Simulation summary

Q: What does DFT (PBEsol) give for KAu2In3 intermetallic (P6/mmm, hexagonal)?
A: The K_0 is 48 GPa.

Task: estimate the DFT (r2SCAN) result for Cs3Sc(PO4)2 (P-3m1, trigonal).
Answer: crystallographic density D_x 4.53 g cm⁻³, signed distance to the hull of all other phases (positive above) 21 meV atom⁻¹ and cohesive energy 5.28 eV per atom

Q: What does DFT (r2SCAN) give for NaLiTlBi intermetallic (P4/nmm, tetragonal)?
A: The ΔH_f is -0.41 eV per atom.

Q: What does DFT (r2SCAN) give for tantalum vanadium carbide (Ta3VC4) (Cmmm, orthorhombic)?
A: The crystallographic density D_x is 12.43 g cm⁻³, the signed distance to the hull of all other phases (positive above) is 31 meV atom⁻¹, the cohesive energy is 8.01 eV per atom and the density of states at the Fermi level is 0.33 per eV per atom.

Task: estimate the DFT (r2SCAN) result for zirconium niobium carbide (ZrNbC2) (P-3m1, trigonal) (spin-orbit: if heavy).
Answer: logarithmic average phonon frequency ω_log in r2SCAN, including any spin-orbit correction 23.4 meV, clean-limit London penetration depth (r2SCAN, with any spin-orbit correction) 65 nm, clean-limit coherence length (r2SCAN, with any SOC correction) 47 nm, relative spread of the superconducting gap over the Fermi surface (r2SCAN, with any SOC correction) 68 % and λ⟨ω²⟩ (r2SCAN, with any SOC correction) 1059 meV²

Q: What does G0W0 with spin-orbit coupling give for cesium germanide (CsGe) (C2/c, monoclinic)?
A: The theoretical electronic band gap is 2.36 eV.

Q: What does hybrid DFT (HSE06) give for Zn2SnGeN4 (I-42m, tetragonal)?
A: The theoretical electronic band gap is 1.78 eV.

Task: estimate the Boltzmann equation in PET-MAD, on a structure that the potential relaxed and DFT didn't, with Rh's mass set to 192.2 result for magnesium rhodium iridium sulfide (MgRhIrS4) (Imma, orthorhombic) (temperature: 300, mass of: Rh, mass: 192.2).
Answer: mean phonon thermal conductivity at 300 K from ML-potential Boltzmann transport with mass substitution on one element 18.59 W/(m K), lattice thermal conductivity along the most conductive direction at 300 K from the Boltzmann transport equation (machine-learned potential, atomic mass of one element changed) 19.24 W/(m K), lattice thermal conductivity along the least conductive direction at 300 K (BTE, machine-learned potential, atomic mass of one element changed) 18.04 W/(m K), MLIP-BTE phonon thermal conductivity anisotropy factor (highest/lowest direction) at 300 K with one element's atomic mass modified 1.07, mean lattice thermal conductivity κ_l at 300 K from Boltzmann transport using an ML potential, with all elements monoisotopic and one assigned a different mass 18.72 W/(m K) and average phonon linewidth-to-frequency ratio at 300 K from the Boltzmann transport equation using a machine-learned potential with the mass of one element altered 0.53 %